First-principles data

r2SCAN+rVV10 gives Cs₃HIBr in P2₁/m, monoclinic an average Bader charge of Cs of 0.80 e, an average Bader charge of H of -0.75 e, an average Bader charge of I of -0.82 e and an average Bader charge of Br of -0.84 e.
r2SCAN+rVV10 predicts that C₁₀H₈Br₂Fe in P2₁, monoclinic has an average Bader charge of Fe of 0.84 e, an average Bader charge of C of -0.14 e, an average Bader charge of H of 0.09 e and an average Bader charge of Br of -0.07 e.
r2SCAN+U predicts that Ag₂Cu₃F₈ in P1̄, triclinic has an average Bader charge of Ag of 0.82 e, an average Bader charge of Cu of 1.42 e and an average Bader charge of F of -0.74 e.
r²SCAN predicts that Sr2Au3 in R-3m has an average Bader charge of Sr of 1.43 e and an average Bader charge of Au of -0.95 e.
r²SCAN gives LiZr₃Ir₄ in I4/mmm, tetragonal an average Bader charge of Li of 0.86 e, an average Bader charge of Zr of 1.76 e and an average Bader charge of Ir of -1.53 e.
r²SCAN predicts that Mg₅Ga₂ in Ibam, orthorhombic has an average Bader charge of Mg of 1.41 e and an average Bader charge of Ga of -3.53 e.
r²SCAN predicts that ErZn₅ in P6₃/mmc, hexagonal has an average Bader charge of Er of 1.53 e and an average Bader charge of Zn of -0.31 e.
r²SCAN gives Y₂IrO₆ in P2₁/c, monoclinic an average Bader charge of Y of 2.28 e, an average Bader charge of Ir of 2.23 e and an average Bader charge of O of -1.13 e.
r2SCAN+rVV10 predicts that Ba₂GaBiO in P2₁/m, monoclinic has an average Bader charge of Ba of 1.34 e, an average Bader charge of Ga of 0.07 e, an average Bader charge of Bi of -1.35 e and an average Bader charge of O of -1.40 e.
r²SCAN predicts that Mg₈RhAg₂ in C2/m, monoclinic has an average Bader charge of Mg of 1.41 e, an average Bader charge of Rh of -5.07 e and an average Bader charge of Ag of -3.11 e.
r2SCAN+U predicts that La₄CuZnRh₂O₁₂ in P1̄, triclinic has an average Bader charge of La of 2.17 e, an average Bader charge of Cu of 1.23 e, an average Bader charge of Zn of 1.39 e, an average Bader charge of Rh of 1.55 e and an average Bader charge of O of -1.20 e.
r²SCAN predicts that TiNb₆Mo₂ in C2/m, monoclinic has an average Bader charge of Ti of 1.06 e, an average Bader charge of Nb of 0.11 e and an average Bader charge of Mo of -0.87 e.
r²SCAN gives B11 TiAg in P4/nmm an average Bader charge of Ti of 0.76 e and an average Bader charge of Ag of -0.74 e.
r2SCAN+rVV10 predicts that Ba₂Pd₄PtBi₃ in P4̄m2, tetragonal has an average Bader charge of Ba of 1.29 e, an average Bader charge of Pd of -0.51 e, an average Bader charge of Pt of -0.70 e and an average Bader charge of Bi of 0.06 e.
r²SCAN gives YNi₂Ge in Pnma, orthorhombic an average Bader charge of Y of 1.66 e, an average Bader charge of Ni of -0.57 e and an average Bader charge of Ge of -0.51 e.
r²SCAN predicts that La₂Al₂Ge₃ in C2/m, monoclinic has an average Bader charge of La of 1.45 e, an average Bader charge of Al of 1.53 e and an average Bader charge of Ge of -1.98 e.
r²SCAN predicts that CuC2N8·H2O in C2/c has an average Bader charge of Cu of 1.20 e, an average Bader charge of C of 1.09 e, an average Bader charge of O of -1.21 e, an average Bader charge of N of -0.42 e and an average Bader charge of H of 0.62 e.
r²SCAN gives SrMg₂ in Fd3̄m, cubic an average Bader charge of Sr of 1.18 e and an average Bader charge of Mg of -0.59 e.
r2SCAN+rVV10 gives C15H19ClN2Pd in P-1 an average Bader charge of N of -1.19 e, an average Bader charge of H of 0.07 e, an average Bader charge of Pd of 0.56 e, an average Bader charge of C of 0.08 e and an average Bader charge of Cl of -0.61 e.
r2SCAN+rVV10 predicts that SrTeSe2 in P1 has an average Bader charge of Sr of 1.53 e, an average Bader charge of Te of 0.23 e and an average Bader charge of Se of -0.88 e.
r²SCAN gives LaScPd₅Si₂ in P4/mmm, tetragonal an average Bader charge of La of 1.47 e, an average Bader charge of Sc of 1.71 e, an average Bader charge of Pd of -0.74 e and an average Bader charge of Si of 0.26 e.
r²SCAN gives PdPt₅Cu₆ in P2/m, monoclinic an average Bader charge of Pd of -0.15 e, an average Bader charge of Pt of -0.43 e and an average Bader charge of Cu of 0.39 e.
r²SCAN gives LaCoPdGe2 in I-4m2 an average Bader charge of La of 1.56 e, an average Bader charge of Co of -0.02 e, an average Bader charge of Pd of -0.72 e and an average Bader charge of Ge of -0.41 e.
r²SCAN gives SrRu₂Ge₃ in Cmcm, orthorhombic an average Bader charge of Sr of 1.37 e, an average Bader charge of Ru of -0.53 e and an average Bader charge of Ge of -0.11 e.